Computed values

Crystal; Space group; Functional; Elastic constant C11 [GPa]; Elastic constant C12 [GPa]; Elastic constant C44 [GPa]
ThIrSb; F-43m; r²SCAN+rVV10; 229; 85.3; 32.2